Computed values

Formula	Space group	Functional	Result
Ni5PtCu4Ga2	C2/m, no. 12	DFT-PBEsol	v_L (polycrystal) 5.205 km s⁻¹; transverse sound velocity v_t of the polycrystalline aggregate 2.507 km s⁻¹; θ_D from elastic constants 370.8 K
LaPbSbO6	P312, no. 149	DFT-PBEsol	mean atomic volume 14.8 Å³ per atom
KLaTe2	R3m, no. 160	DFT-PBEsol	electron effective mass m* 0.65 m₀
HgSbO2F	P21/m	rVV10	mean distance d_avg of the 4 nearest atoms from the Hg site 2.313 Å